Calculated properties

We ran r2SCAN on Co1 Mo2 Rh1 [Pmmm] (remark: without LO-TO splitting) and found that its highest-frequency Γ mode without LO–TO splitting is 241 1/cm.

When Ca1 Ga1 Ge1 Pd1 [R3m] is calculated with r2SCAN, the ρλ figure of merit for basal-plane transport is 12.70 10⁻¹⁶ Ω m² and the (ρλ)_c is 18.94 10⁻¹⁶ Ω m².

We ran MS-B86bl on W2PtNi [Pmm2] and found that its near-Fermi-level density of states (DOS, window half-width ≈ 0.2 eV) is 0.677 states/eV per atom and its ⟨vF⟩ is 3.712 10⁵ m/s.

When Mg2 Si1 Sn1 Sr1 [I4mm] is calculated with r2SCAN, the compression modulus is 48 GPa.

When Cd1 Na2 S2 [P3m1] is calculated with SOGGA, the reciprocal of the direction-averaged inverse hole effective mass is 0.419 m_0.

We ran r2SCAN on HgO [R3m] and found that its theoretical density is 10.37 g/cm^3, its mean nearest-neighbour (NN) spacing is 2.221 Å, its unit-cell parameter a is 3.793 Å and its average distance from the Hg site to its 4 nearest neighbors is 2.269 Å. In the lab, HgO (montroydite, Pnma) shows a density of 11.1 g/cm³.

When In1 Zn2 Zr1 [P4/mmm] is calculated with PBEsol, the compression modulus is 105 GPa.

We ran PBEsol on GaAl2BAs4 [P3m1] and found that its lowest zone-center optical phonon frequency (negative if imaginary) is 52.18 1/cm.

We ran PET-OMAD-S (machine-learned potential) on L12 PtCu3 and found that its mean atomic volume is 12.3 Å³ per atom.

We ran PET-OMAD-S (machine-learned potential) on Al1 Mg1 Zn1 [F-43m] and found that its compression modulus is 58 GPa.

When ordered SnS0.4Te0.6 [Cm] is calculated with PET-OMat-S (machine-learned potential) (remark: without LO-TO splitting), the highest-frequency Γ mode without LO–TO splitting is 209 1/cm.

We ran r2SCAN on Pd2GaAl2 [P-3m1] and found that its resistivity ρ at 300 K is 7.6 micro-ohm cm.